Calculated properties

With r2SCAN, we obtain for a Ga atom (neighbours O at 1.81, 1.85 and 1.89 Å; H at 1.60 Å; nearest metal Ga at 3.18 Å; 1.6 Å from the defect) at an O vacancy holding two H (charge +2; as one H on metal and a hydroxyl; the missing O was bonded to 1 In, 1 Ga and 1 Zn; nearest metals Ga at 1.8 Å, In at 2.4 Å, Zn at 2.5 Å, Zn at 3.0 Å and Ga at 3.6 Å) in InGaZnO$_4$ with an amorphous structure (remark: not checked against measurements; a learned potential made the glass; without the cell's charged background, about 0.2 eV higher per unit of positive charge; with the core hole its sign may differ) an initial-state Ga 1s binding-energy shift (relative to its element's mean in the defect-free film) of 0.53 eV and an initial-state Ga 1s binding-energy shift (relative to the same atom without the defect) of 0.44 eV.